{"compound": "KGeON", "space_group": "Pca21", "method": "r2SCAN+rVV10", "density [g/cm³]": 3.93, "energy above competing phases [meV/atom]": -66, "cohesive energy [eV/atom]": 4.38}
{"compound": "YSc7Cr8Te8O48", "space_group": "P-1", "method": "r2SCAN+U", "density [g/cm³]": 5.31, "energy above competing phases [meV/atom]": 22}
{"compound": "Li4UO5", "space_group": "I4/m", "method": "r²SCAN", "net moment [μB/atom]": 0.00}
{"compound": "Mo2NiP", "space_group": "P21/m", "system": "(011) surface plane, spin polarization neglected", "method": "r²SCAN", "surface energy [J/m2]": 1.72}